Computed values

Calculations on a single Sn atom adsorbed at an A-type, square-microfaceted step of Re(0001) with transition-state theory on r²SCAN+rVV10 (remark: this method missed its lab check on barriers; only a scale, as the barrier is under 3 kT) yield an intralayer hop rate per path on the terrace, 25 °C of 2.3e+11 s⁻¹, an intralayer hop rate per path on the terrace, 100 °C of 3.1e+11 s⁻¹, an intralayer hop rate per path on the terrace, 250 °C of 4.4e+11 s⁻¹ and an intralayer hop rate per path on the terrace, 400 °C of 5.4e+11 s⁻¹. Calculations on a single Ag adatom at an A step (with a square microfacet) of Au(111) with transition-state theory on RPBE with r²SCAN+rVV10's prefactor (remark: the same calculation in r2SCAN+rVV10 missed its lab check on barriers) yield an intralayer hop rate per path on the terrace, 25 °C of 4.1e+10 s⁻¹. With transition-state theory on RPBE with r²SCAN+rVV10's prefactor, we obtain for a single Ti adatom at a close-packed step of W(110) (remark: the same calculation in r2SCAN+rVV10 missed its lab check on barriers) an intralayer hop rate per path on the terrace, 25 °C of 16000 s⁻¹, an intralayer hop rate per path on the terrace, 100 °C of 760000 s⁻¹, an intralayer hop rate per path on the terrace, 250 °C of 6e+07 s⁻¹ and an intralayer hop rate per path on the terrace, 400 °C of 6.8e+08 s⁻¹. Calculations on an individual Co adatom at the Ti(0001) B-step with triangular microfacets with transition-state theory on RPBE with PBEsol's prefactor (remark: the same calculation in r2SCAN+rVV10 missed its lab check on barriers) yield an intralayer hop rate per path on the terrace, 25 °C of 3.7e+09 s⁻¹, an intralayer hop rate per path on the terrace, 100 °C of 1.4e+10 s⁻¹ and an intralayer hop rate per path on the terrace, 250 °C of 6.7e+10 s⁻¹. With transition-state theory on PBEsol with r²SCAN+rVV10's prefactor, we obtain for a single Al adatom at an A step (with a square microfacet), with Bi in every second site of its edge, of Al(111) (remark: the same calculation in r2SCAN+rVV10 missed its lab check on barriers; the adatom is metastable, as it's lower once it enters or rearranges the surface; the added element's arrangement is assumed; only a scale, as the barrier is under 3 kT) an intralayer hop rate per path on the terrace, 25 °C of 4.3e+11 s⁻¹, an intralayer hop rate per path on the terrace, 100 °C of 6.7e+11 s⁻¹, an intralayer hop rate per path on the terrace, 250 °C of 1.1e+12 s⁻¹ and an intralayer hop rate per path on the terrace, 400 °C of 1.5e+12 s⁻¹. Calculations on a single Ti adatom at a B step (with a triangular microfacet) of Ag(111) with transition-state theory on RPBE with r²SCAN+rVV10's prefactor (remark: the same calculation in r2SCAN+rVV10 missed its lab check on barriers; the adatom is metastable, as it's lower once it enters or rearranges the surface; only a scale, as the barrier is under 3 kT) yield an intralayer hop rate per path on the terrace, 25 °C of 6.1e+11 s⁻¹, an intralayer hop rate per path on the terrace, 100 °C of 7.4e+11 s⁻¹, an intralayer hop rate per path on the terrace, 250 °C of 9.3e+11 s⁻¹ and an intralayer hop rate per path on the terrace, 400 °C of 1.1e+12 s⁻¹. Calculations on Rh/Rh(111), single adatom at an A-type step with alternating Rh and Sn edge atoms with transition-state theory on RPBE with PBEsol's prefactor (remark: the same calculation in r2SCAN+rVV10 missed its lab check on barriers; the added element's arrangement is assumed; the prefactor is assumed, and may be tenfold off) yield an intralayer hop rate per path on the terrace, 25 °C of 3.5e+10 s⁻¹ and an intralayer hop rate per path on the terrace, 100 °C of 9.1e+10 s⁻¹. Calculations on a single Bi adatom at an A step (with a square microfacet) of Os(0001) with transition-state theory on RPBE with r²SCAN+rVV10's prefactor (remark: the same calculation in r2SCAN+rVV10 missed its lab check on barriers) yield an intralayer hop rate per path on the terrace, 25 °C of 3.8e+09 s⁻¹, an intralayer hop rate per path on the terrace, 100 °C of 1.2e+10 s⁻¹ and an intralayer hop rate per path on the terrace, 250 °C of 4.5e+10 s⁻¹. Calculations on an individual Sn adatom at the Pd(111) B-step with triangular microfacets with transition-state theory on RPBE with PBEsol's prefactor (remark: the same calculation in r2SCAN+rVV10 missed its lab check on barriers; the slab's magnetism may be an artefact; only a scale, as the barrier is under 3 kT) yield an intralayer hop rate per path on the terrace, 250 °C of 1.2e+11 s⁻¹ and an intralayer hop rate per path on the terrace, 400 °C of 2.1e+11 s⁻¹.